GGA-PBEsol gives polar orthorhombic (Pca21) Hf0.5Zr0.5O2 with uncompensated vacancies on 1.56% of the O sites (clamped to the polar phase's (111) plane at -2% biaxial strain, in its own lowest orientation, one quasi-random Hf16Zr16O63 cell) (remark: not checked against measurements) a theoretical band gap (counting any defect levels) of 1.4 eV.